Calculated properties

In the lab, Si3N4 (phase not stated) shows a mean surface energy of 1.8 J/m² (powder, clean, not oxidised). PBE+D3(BJ) gives the (0001) surface of beta-silicon nitride (space group No. 176) (5.9 Å thick layer) (remark: doubtful: it includes the strain energy of another functional's geometry) a surface energy per unit area of 3.06 J/m².
DFT-PBE predicts that the (010) surface of Ge<sub>2</sub>SiN<sub>4</sub> (space group No. 11) (6.1 Å thick layer) (remark: doubtful: it includes the strain energy of another functional's geometry) has a surface energy per unit area of 2.08 J/m².
MACE-MPA-0 (machine-learned potential) predicts that the (10-10) surface of wurtzite zinc oxide (space group No. 186) (11.4 Å thick layer) has a surface energy per unit area of 0.89 J/m².
DFT-PBE gives the (110) surface of Heusler Co<sub>2</sub>MnSi (space group No. 225) (7.9 Å thick layer) (remark: doubtful: it includes the strain energy of another functional's geometry) a surface energy per unit area of 2.33 J/m².
DFT-PBEsol predicts that the (010) surface of beta-gold monoselenide (space group No. 12) (7.5 Å thick layer) has a surface energy per unit area of 0.89 J/m².
rev-vdW-DF2 predicts that the (10-10) surface of tantalum niobium carbide (Ta<sub>2</sub>NbC<sub>3</sub>) (space group No. 164) (8.2 Å thick layer) (remark: doubtful: it includes the strain energy of another functional's geometry) has a surface energy per unit area of 3.77 J/m².
DFT-PBEsol gives the (001) surface of rutile-type PdF2 (space group P42/mnm) (3.5 Å film) a surface energy per unit area of 0.57 J/m².
DFT-PBE predicts that the (110) surface of calcium gallium carbide (CaGa<sub>2</sub>C<sub>2</sub>) (space group No. 10) (7.7 Å thick layer) has a surface energy per unit area of 0.34 J/m².
PET-OMat-S (machine-learned potential) predicts that the (010) surface of TiGeSi (space group No. 43) (8.6 Å thick layer) has a surface energy per unit area of 1.50 J/m².
PET-MAD-S 1.6 (machine-learned potential) gives the (11-20) surface of Ca<sub>2</sub>NCl (calcium nitride chloride) (space group No. 166) (9.0 Å thick layer) a surface energy per unit area of 1.07 J/m².
PET-OMat-S (machine-learned potential) predicts that the (110) surface of cubic cadmium telluride (11.4 Å thick layer) has a surface energy per unit area of 0.20 J/m².
DFT-PBE predicts that the (100) surface of W2MoSi6 (space group C2/m) (3.9 Å film) has a surface energy per unit area of 2.34 J/m².
DFT-r2SCAN predicts that the (100) surface of In<sub>2</sub>O<sub>3</sub> (indium oxide) (space group No. 12) (11.6 Å thick layer) has a surface energy per unit area of 0.96 J/m².
DFT-PBE gives the (010) surface of HfZrO4 (space group Pmmn) (3.6 Å film) a surface energy per unit area of 0.81 J/m².
DFT-PBE predicts that the (001) surface of titanium niobium nitride (TiNbN<sub>2</sub>) (space group No. 141) (8.7 Å thick layer) has a surface energy per unit area of 1.22 J/m².
DFT-PBEsol gives the (100) surface of LaCuOTe (lanthanum copper oxytelluride) (space group No. 129) (8.3 Å thick layer) a surface energy per unit area of 0.68 J/m².